m-hafnia, oxygen self-interstitial, q = +2, point group C1 by PBEsol at r2SCAN's lattice → ⟨d(O–O)⟩ over 2 O neighbors of the defect O 1.491 Å